Ga5N2As2Sb in R3m / DFT (PBEsol) / E_f 0.0 eV/atom